DFT results

crystal & space group & system & theory & remark & result \\
\hline
La4SiO8 & Pnma & point defect P_Si & DD-RSH-CAM & - & transition level above valence band (+1/-1) 5.62 eV; transition level below conduction band (+1/-1) 1.44 eV \\
C8H8Cu2Mo4N4O13 & P-1 & - & r2SCAN+rVV10 & - & layer thickness between outermost nuclei 10.87 Å; layer spacing in the crystal 8.84 Å; shortest contact between layers 2.25 Å \\
Zr3Zn (211) surface & Pm-3n & outermost layer Zr, subsurface ZrZn & r²SCAN & - & tensile surface stress averaged over directions 1.8 N/m \\
hexagonal Sb2Te & P-3m1 & Al at infinite dilution & r2SCAN+rVV10 & it replaces Sb & heat of solution at saturation 0.41 eV; change of volume -9.6 Å³ per solute atom \\
Pd(NO3)2 & P21/c & interstitial Li & r2SCAN+rVV10 with HSE06 band edges & further charges may be stable & zero phonon line (electron capture at charge +1) 1.84 eV; relaxation energy (electron capture at charge +1) 0.72 eV; emission peak if radiative (electron capture at charge +1) 1.12 eV; emission width at 300 K (electron capture at charge +1) 0.48 eV \\
YNi4Al8 (101) surface & I4/mmm & outermost layer Al, subsurface Ni2Al2 & r²SCAN & - & work function 4.43 eV \\
WC-type NbN & P-6m2 & In at infinite dilution & r²SCAN & it replaces Nb & heat of solution at saturation 3.56 eV; change of volume 4.0 Å³ per solute atom \\
alpha-PbO & P4/nmm & Tl on Pb's site & DD-RSH-CAM & further charges may be stable & zero phonon line (electron capture at charge 0) 1.71 eV; relaxation energy (electron capture at charge 0) 0.66 eV; mean phonon energy (electron capture at charge 0) 42 meV; lower bound on the Huang Rhys factor (electron capture at charge 0) 15.7; classical barrier to nonradiative capture (electron capture at charge 0) 0.41 eV; emission peak if radiative (electron capture at charge 0) 1.04 eV \\
Dy3CuGeSe7 & P63 & point defect V_Se, site 6c at 0.09 0.57 0.75 & HSE06 & further charges may be stable; 4f levels left out & transition level above valence band (+2/0) 0.64 eV; transition level below conduction band (+2/0) 1.39 eV \\
AlSnSbO6 & P-31c & point defect Ga_Sn & r2SCAN with HSE06 band edges & further charges may be stable & transition level above valence band (0/-1) 1.35 eV; transition level below conduction band (0/-1) 2.21 eV \\
NaGaO2 & Pna21 & F on O's site, site 4a at 0.04 0.59 0.36, in the growth that favours it most & r2SCAN with HSE06 band edges & - & formation energy with Fermi level in mid gap 0.07 eV \\
BiSbTe3 & R3m & point defect Te_Sb & HSE06 & further charges may be stable & transition level above valence band (+1/-1) 0.41 eV; transition level below conduction band (+1/-1) 0.23 eV \\
Bi2PdO4 & P4/ncc & (001) surface, ending in PdO4 over 4 Bi & r²SCAN & - & outer atoms move out from slab middle (O) -0.20 Å; outer atoms move out from slab middle (Pd) -0.08 Å \\
La2InGa & P4/mmm & (100) surface, ending in half a plane of InGa over 2 La & r²SCAN & - & work function 3.54 eV \\
YHfAu4 (100) surface & P4/mmm & outermost layer half a layer of YAu2, subsurface HfAu2 & r²SCAN & - & tensile surface stress averaged over directions 1.5 N/m \\
ordered Cd0.5Zn0.5Se & R3m & point defect In_Cd & DD-RSH-CAM & - & transition level above valence band (+1/0) 2.24 eV; transition level below conduction band (+1/0) 0.02 eV \\
B1 CaS & - & point defect O_S & HSE06 & further charges may be stable & transition level above valence band (+2/0) 0.06 eV; transition level below conduction band (+2/0) 3.35 eV \\
3C-SiC & F-43m & Al on Si's site next to O on C's site & HSE06 & - & binding energy (positive if they attract) (Fermi level at mid-gap) 1.81 eV; binding energy (positive if they attract) (Fermi level at the conduction band's bottom) 1.45 eV \\
PbSb2O6-type SrSb2O6 (0001) surface & P-31m & outermost layer half a layer of Sr, subsurface 3 O & r²SCAN & - & outer atoms move out from slab middle (Sr) -0.47 Å \\
Cd2ZnS3 (010) surface & Imm2 & outermost layer CdS, subsurface ZnS, from the bulk band edges & HSE06 & - & ionization energy 6.60 eV \\
BaTa2O6 & P-31m & Ti on Ta's site & r2SCAN with HSE06 band edges & - & emission width at 300 K (electron capture at charge 0) 0.80 eV \\
Au2InAlTe4 & I-4 & (102) surface, ending in Au2InAlTe3 over Te, from the bulk band edges & r2SCAN+rVV10 & - & electron affinity 4.80 eV \\
Y5Al4 & C2/m & (010) surface, ending in Y5Al4 over Y5Al4 & r²SCAN & - & work function 3.37 eV \\
chalcopyrite-type LiPN2 (110) surface & - & outermost layer N, subsurface LiP, from the bulk band edges & r²SCAN & - & ionization energy 6.82 eV \\